Simulation summary

| Crystal | System | Functional | Remark | Result |
|---|---|---|---|---|
| unsupported 6-cation-layer (001) slab cleaved from ferroelectric o-ZrO$_2$ (Pca21) | polar axis c, with 1 HF taken up on each face per 27 Å² cell, faces named by its polarization as cut | PBEsol on r²SCAN+rVV10 geometries | not checked against measurements; the film left that phase as it relaxed, and what it became depends on the search; rough, as the bare film leaves this phase | reaction energy per HF taken up by the bare film (negative if exothermic) -2.223 eV |
| H$_3$PO$_4$-assisted hydrolysis of the Si–N bond in the silicon nitride cluster model Si(NH$_2$)$_3$-NH$_2$ in aqueous solution | 3 further explicit waters, etchant at 1 mol/L, associative path | ωB97M-V/SMD//B3LYP-D4 | this method missed its lab check; ωB97M-V's Si-N barriers are far below those from measured etch rates | electronic part (gas phase) of the Gibbs activation barrier at 25 °C 105.3 kJ mol⁻¹; implicit-solvent correction to the activation free energy at 25 °C -42.2 kJ mol⁻¹; ZPE contribution to ΔG‡ at 25 °C -17.3 kJ mol⁻¹; ΔH$_{therm}$ contribution to ΔG‡(25 °C) 4.2 kJ mol⁻¹; activation entropy term −TΔS‡ at 25 °C -11.4 kJ mol⁻¹ |
| bare (111)-oriented aluminum surface | Al atom (in CH3Al; bonded to C, and to 3 Al of the surface) of the adsorbed product of the step AlMe2* → AlMe* + Me* (earlier: AlMe3 monomer dissociates at its bond to Me), coverage 0.91 per nm² | PBEsol ΔSCF on r²SCAN+rVV10 geometries | not checked against measurements; the product may have lower forms | core-level Al 2p3/2 binding-energy shift (relative to Al bonded to 3 C in gaseous AlMe3, after adding the adsorbate-free surface's work function) -2.68 eV |
| reaction of CH$_3$C(O)OOH with SiF$_3$(Si(GeH$_3$)(SiH$_3$)$_2$) in water to give CH$_3$COOH and SiF$_3$(OSi(GeH$_3$)(SiH$_3$)$_2$) | undissociated molecules at 1 mol/L in pure water, no explicit solvent | ωB97M-V/SMD//B3LYP-D4 | checked against only a few measurements | free-energy change ΔG from reactants to products at 25 °C -501.1 kJ mol⁻¹; electronic reaction energy -507.0 kJ mol⁻¹ |